The reaction HfCl4 → HfCl3* + Cl* at a full inhibitor layer of phenol (bound by phenol → C6H5O* + ½ H2; 2.7 per nm²) on W(110) (clean surface) (1.48 nm² slab cell, gas phase at 10 Pa) was studied in transition-state theory on r2SCAN+rVV10 (remark: not checked against measurements; the product can fall back, so it assumes a further step that takes 1 s; with estimated vibrations), where its log10 of the net rate per site in s⁻¹, ignoring competing reactions (150 °C) equals 2.1, its log10 of the net rate per site in s⁻¹, ignoring competing reactions (250 °C) equals -1.0 and its log10 of the net rate per site in s⁻¹, ignoring competing reactions (350 °C) equals -3.0.
Within transition-state theory on rev-vdW-DF2//r2SCAN+rVV10, the reaction Ru(acac)2(CO)2 → Ru(acac)2(CO)* + CO* (Ru(acac)2(CO)2 = bis(acetylacetonato)dicarbonylruthenium) at a full inhibitor layer of acetic acid (bound by AcOH → C2H3O2* + ½ H2; 7.6 per nm²) on bare Ru(0001) (1.57 nm² cell, gas at 10 Pa) (remark: not checked against measurements; from a constrained structure, not a true saddle; its electronic state is in doubt; the inhibitors move aside, over an unknown barrier; with estimated vibrations) is found to have a log10 of the rate constant of the reaction from the adsorbed state in s⁻¹ (250 °C) of -47.7.
(2,4-dimethylpentadienyl)(ethylcyclopentadienyl)ruthenium adsorbed on amorphous MoO3 with an OH density of 4.1 nm⁻², as a model of native Mo oxide (in-plane cell area 1.46 nm²) was studied in transition-state theory on rev-vdW-DF2//r2SCAN+rVV10 (remark: not checked against measurements; an electron probably moves on adsorption; its electronic state is in doubt; one patch of a glass that a learned potential made; the adsorbed molecule is an ion), where its Arrhenius activation energy of molecular desorption (250 °C) equals 1.19 eV, its log10 of the rate constant of molecular desorption in s⁻¹ (150 °C) equals 3.3, its log10 of the rate constant of molecular desorption in s⁻¹ (250 °C) equals 6.1, its log10 of the rate constant of molecular desorption in s⁻¹ (350 °C) equals 7.9 and its log10 of the rate constant of molecular desorption in s⁻¹ (450 °C) equals 9.2.
The reaction HfCl4 → HfCl4 (which only trades Cl with the surface, and is left with no bond to it) on Cu(100) with a c(2×2) Cl overlayer at half-monolayer coverage in fourfold hollows (in-plane cell area 1.01 nm²) was studied in rev-vdW-DF2//r2SCAN+rVV10 (remark: r2SCAN+rVV10 missed its lab check on barriers), where its activation barrier (from the adsorbed state) equals 1.10 eV and its transition-state energy (relative to the separated reactants) equals 0.73 eV.
Within RPBE//r2SCAN+rVV10, the reaction C5H14NSi* → CH2* + C4H12NSi* at a full inhibitor layer of (dimethylamino)trimethylsilane (bound by SiMe3(NMe2) → SiC5H14N* + ½ H2; 2.0 per nm²) on bare Mo(110) (1.54 nm² cell) (remark: r2SCAN+rVV10 missed its lab check on layers' densities and losses) is found to have an activation barrier of 0.44 eV.
Within rev-vdW-DF2//r2SCAN+rVV10, HfCl4 adsorbed on a full inhibitor layer of butanethiol (bound by BuSH + OH* → C4H9S* + H2O; 3.8 per nm²) on OH-covered m-HfO2(-111) (terminal hydroxyls: 2.3 nm⁻², bridging hydroxyls: 2.3 nm⁻²) (in-plane cell area 1.31 nm²) (remark: not checked against measurements; it binds more strongly between the inhibitors) is found to have a molecular adsorption energy (negative if bound) of -0.82 eV.
Within rev-vdW-DF2//r2SCAN+rVV10, Mo(CO)6 adsorbed on a full inhibitor layer of butanoic acid (bound by nPrCOOH → C4H7O2* + ½ H2; 5.6 per nm²), less one molecule per cell, on bare TiN(100) (1.78 nm² cell) (remark: not checked against measurements) is found to have a molecular adsorption energy (negative if bound) of -0.32 eV.
The reaction O-H* + Cu(hfac)2 → O-Cu(hfac)* + Hhfac (Cu(hfac)2 = bis(hexafluoroacetylacetonato)copper) at a full inhibitor layer of (dimethylamino)trimethylsilane (bound by SiMe3(NMe2) + H* → SiC3H9* + C2H7N; 2.8 per nm²), less one molecule per cell, on amorphous SiO2 with 4.1 OH per nm² (1.45 nm² cell, gas at 10 Pa) was studied in transition-state theory on HSE06-D3(BJ)//r2SCAN+rVV10 (remark: not checked against measurements; an unconfirmed saddle; one patch of a glass that a learned potential made; the slab has a lower form; with estimated vibrations), where its log10 of the net rate per site in s⁻¹, ignoring competing reactions (150 °C) equals -8.3, its log10 of the net rate per site in s⁻¹, ignoring competing reactions (250 °C) equals -7.2 and its log10 of the net rate per site in s⁻¹, ignoring competing reactions (350 °C) equals -6.4.
Within transition-state theory on ωB97M-V//r2SCAN+rVV10, tris(methylcyclopentadienyl)yttrium adsorbed on a-Si3N4 with 4.3 NH2/nm² and 4.3 NH/nm² (1.16 nm² slab cell, gas phase at 10 Pa) (remark: not checked against measurements; one patch of a glass that a learned potential made; the reference surface relaxed to a lower form; the slab has a lower form) is found to have a log10 of the equilibrium fractional coverage by the intact molecule, ignoring reactions (250 °C) of -0.7.
The reaction Si-H* + MoCl5 → Si-Cl* + MoHCl4 on Si(100)-(2×1):NH2,H (one pair per dimer, NH2 confined to one side of the dimer row) (in-plane cell area 1.18 nm²) was studied in rev-vdW-DF2//r2SCAN+rVV10 (remark: r2SCAN+rVV10 missed its lab check on barriers), where its transition-state energy (relative to the separated reactants) equals -0.54 eV.
The reaction Ru(tmm)(CO)3 → Ru(tmm)(CO)2* + CO (Ru(tmm)(CO)3 = tricarbonyl(trimethylenemethane)ruthenium) at a full inhibitor layer of aniline (bound by aniline → aniline*; 0.9 per nm²) on amorphous Al2O3 with 7.2 F per nm² (1.11 nm² cell) was studied in HSE06-D3(BJ)//r2SCAN+rVV10 (remark: not checked against measurements; an unconfirmed saddle; one patch of a glass that a learned potential made; the slab has a lower form), where its transition-state energy (relative to the separated reactants) equals 1.13 eV, its activation barrier (from the adsorbed state) equals 1.86 eV and its shift of the transition-state energy by the inhibitor (inhibited less uninhibited surface, each at its best site) equals 0.52 eV.